W(110) (bare) against a-Si3N4 terminated by NH2 at 4.3 per nm² and NH at 4.3 per nm², initial uptake of HfCl4 after the inhibitor bis(dimethylamino)dimethylsilane (100 Pa; a layer with a one-molecule gap in each cell wherever it stays), precursor at 10 Pa by transition-state theory on rev-vdW-DF2//r2SCAN+rVV10 (no better than guessing on published processes) (remark: this method missed its lab check on sticking probabilities; first steps on ideal surfaces, not a film's selectivity; one patch of a glass that a learned potential made; the slab has a lower form; this approach missed its lab check on selectivity; uptake on Si3N4 may be too high; uptake on W(110) may be too high) -> log10 of the uptake rate on W(110) over that on Si3N4 (150 °C) 0.0, log10 of the uptake rate on W(110) over that on Si3N4 (250 °C) 0.0, log10 of the uptake rate on W(110) over that on Si3N4 (350 °C) 0.0